{"formula": "TaAl₂", "sg": "P4/mmm", "xc": "PET-OMat-S (machine-learned potential)", "volume [Å³ per atom]": 21.6}
{"formula": "Li₃PTe₄", "sg": "I4̄2m", "xc": "MACE-MPA-0 (machine-learned potential)", "volume [Å³ per atom]": 30.1}
{"formula": "TeCl3", "sg": "Cm", "xc": "HSE06+D3", "volume [Å³ per atom]": 32.4}
{"formula": "AuCuHgSnS4", "sg": "I-4", "xc": "DFT-PBEsol", "volume [Å³ per atom]": 22.2}
{"formula": "PbSi₆C", "sg": "P4̄2m", "xc": "DFT (LDA)", "volume [Å³ per atom]": 18.4}
{"formula": "TaAu₅", "sg": "C2/m", "xc": "DFT-r2SCAN", "volume [Å³ per atom]": 17.6}
{"formula": "TiRu₂Ge", "sg": "P4/mmm", "xc": "MS2", "volume [Å³ per atom]": 13.7}
{"formula": "ZrSnPtS₆", "sg": "Cm", "xc": "r²SCAN+D3(BJ)", "volume [Å³ per atom]": 21.4}